Simulation summary

Crystal & Space group & Case & Functional & Remark & Result \\
\hline
monoclinic Sn$_2$CdPbTe$_4$ (010) surface & C2/m, monoclinic & d$_{slab}$ = 11.1 Å & r2SCAN & - & surface formation energy 0.27 J m⁻² \\
Cu2ZnGeS2Te2 & Fmm2 & - & r2SCAN & - & R at 589 nm 26.64 %; n at 589 nm 2.957; absorption index k at 589 nm 0.683; n at 193 nm 2.108; absorption index k at 193 nm 1.976 \\
tetragonal W$_8$Ti (100) surface & I4/mmm, tetragonal & d$_{slab}$ = 9.5 Å & r2SCAN & - & vacuum work function 4.29 eV \\
triclinic Nb$_4$VO$_{12}$ & P1, triclinic & Hf substituting for Nb (site 2 of 4), substitution level 1/8 & PBEsol+DMFT & - & largest lasting magnetic moment of any d shell in the paramagnetic regime 0.997 μB; largest instantaneous d-shell moment m$_{inst}$ 1.591 μB \\
triclinic Cs$_3$Te$_2$Se$_2$ (110) surface & P-1, triclinic & d$_{slab}$ = 8.8 Å & HSE06 & - & computed lowest direct band-gap energy E$_{dir}$ 1.491 eV \\
tetragonal NiCu$_2$AsS$_4$ & I-42m, tetragonal & Mg substituting for Ni, substitution level 1/4 & PBEsol & - & N(E) within ~0.4 eV of E$_F$ 0.459 states/eV per atom \\
monoclinic AuLaS$_2$ & Pc, monoclinic & neutral S-site vacancy (next to 2 Au), calculated in a cell of 32 atoms & AM05 & - & computed largest spacing between adjacent energy levels near the Fermi level 1.857 eV; computed E$_{gap}$ (HOMO-LUMO) 1.857 eV \\
tetragonal GaZn$_4$Ba$_5$ & P4/mmm, tetragonal & - & PBEsol & - & N(E) within ~0.2 eV of E$_F$ 0.705 states/eV per atom; G$_{VRH}$ 17.73 GPa; Young's modulus (Voigt–Reuss–Hill average) 43.15 GPa; elastic stiffness constant C$_{11}$ 42.46 GPa; elastic stiffness constant C$_{12}$ 17.44 GPa; elastic stiffness constant C$_{13}$ 16.11 GPa \\
LuYO4 & - & (010) film, about 7 Å thick (on the ordered crystal's own axes) & LDA & - & ionization potential (IP) 4.55 eV \\
NaCrSe2 & R3m & (11-20) surface, 3.7 Å film & r2SCAN+rVV10 & - & magnetization M 0.75 μB per atom \\
monoclinic VZrSe$_4$ & P2$_1$, monoclinic & - & PBEsol & - & cell volume per atom 19.8 A^3/atom \\
cubic Cu$_3$CaGe$_4$O$_{12}$ & Im-3, cubic & - & HSE06 & - & Poisson's ratio ν$_H$ in the Hill approximation 0.251; longitudinal acoustic velocity (polycrystalline average) 8.217 km/s; v$_t$ (polycrystal) 4.736 km/s; elastic Debye temperature θ$_D$ 742.6 K \\
tetragonal Sn$_3$RuLa & I4mm, tetragonal & - & PBEsol & - & formation enthalpy -0.52 eV/atom \\
monoclinic Pd$_2$Pt$_3$Ba$_8$ (110) surface & C2/m, monoclinic & d$_{slab}$ = 22.9 Å & HISS & - & computed band gap 0.00 eV \\
orthorhombic CdCa$_2$Sb$_2$ (100) surface & Pnma, orthorhombic & d$_{slab}$ = 10.7 Å & HSE06 & - & mean NN distance 2.993 angstrom; geometric slab thickness excluding atomic radii 10.26 angstrom; shortest interatomic contact 2.815 angstrom \\
hexagonal Co$_3$TbB$_2$ & P6/mmm, hexagonal & neutral Tb-site vacancy, calculated in a cell of 36 atoms & r2SCAN & - & N(E) within ~0.4 eV of E$_F$ 0.690 states/eV per atom; DOS spin polarization near E$_F$ -40.41 %; total spin moment per cell 36.88 μB; largest single-site spin moment (m$_{max}$) 5.909 μB \\
monoclinic WTa$_4$C$_2$N$_3$ & Cm, monoclinic & neutral N-site vacancy (site 2 of 3), calculated in a cell of 30 atoms & r2SCAN+SOC & - & N(E) within ~0.4 eV of E$_F$ 0.304 states/eV per atom \\
monoclinic Ti$_2$HfMgO$_7$ & C2, monoclinic & - & MS-PBEl & - & computed largest spacing between adjacent energy levels near the Fermi level 4.293 eV; computed E$_{gap}$ (HOMO-LUMO) 4.293 eV \\
rhombohedral BiInRb$_2$Br$_6$ & R3, rhombohedral & Sr substituting for Rb (site 1 of 2), substitution level 1/6 & HSE06 & doubtful: it includes the strain energy of another functional's geometry & substitutional energy -0.18 eV \\
In3Ga3SeTe5 & Cm & - & r2SCAN+D3(BJ)-ATM & - & computed largest spacing between adjacent energy levels near the Fermi level 1.139 eV; computed E$_{gap}$ (HOMO-LUMO) 1.139 eV \\
orthorhombic AlGa$_2$Mn$_3$ (100) surface & Cmmm, orthorhombic & d$_{slab}$ = 5.7 Å & HSE06 & doubtful & vacuum work function 4.29 eV \\
tetragonal Pd$_4$Sr$_2$PSb$_3$ & P-4m2, tetragonal & Cd substituting for Sb (4-fold site), substitution level 1/12 & HSE06 & - & N(E) within ~0.4 eV of E$_F$ 0.398 states/eV per atom \\
orthorhombic Ir$_2$YB$_2$ & Fddd, orthorhombic & - & LDA & - & N(E) within ~0.2 eV of E$_F$ 0.471 states/eV per atom \\
Sr8AuP5 & I-4 & neutral Sr vacancy (site 1 of 2), 28-atom cell & r2SCAN & - & avg. 1NN radial relaxation around the defect (+ outward, − inward) -0.054 angstrom; maximum atomic displacement in the host lattice 0.580 angstrom \\
α-Po (001) surface & - & d$_{slab}$ = 9.9 Å & r2SCAN+SOC & doubtful: it includes the strain energy of another functional's geometry & surface formation energy 0.20 J m⁻² \\
Sc6PtS2 & P-62m & - & HSE06 & - & cell volume per atom 19.1 A^3/atom \\
Sn2ZnO3 & Pmmn & - & evGW@r2SCAN & - & computed largest spacing between adjacent energy levels near the Fermi level 1.816 eV; computed E$_{gap}$ (HOMO-LUMO) 1.816 eV \\
monoclinic TiZrHf$_2$Se$_8$ & C2/m, monoclinic & atomically thin sheet, number of layers: 1 & HLE17 & - & ionization potential (IP) 7.04 eV \\
Cs2CrF6 & - & (110) film, about 13 Å thick, with Cl for the outermost F & PBEsol & - & magnetization M 0.22 μB per atom \\
hexagonal Ni$_5$Mn (10-10) surface & P-62m, hexagonal & d$_{slab}$ = 7.4 Å & optB88-vdW & - & N(E) within ~0.2 eV of E$_F$ 1.520 states/eV per atom; DOS spin polarization near E$_F$ -62.19 %; largest single-site spin moment (m$_{max}$) 3.127 μB \\
tetragonal NbRbAsO$_5$Cl & P4/nmm, tetragonal & neutral Rb-site vacancy, calculated in a cell of 36 atoms & r2SCAN & - & computed largest spacing between adjacent energy levels near the Fermi level 3.860 eV; computed E$_{gap}$ (HOMO-LUMO) 0.000 eV \\
cubic RhTiAs (110) surface & F-43m, cubic & d$_{slab}$ = 6.2 Å & r2SCAN & - & vacuum work function 4.11 eV \\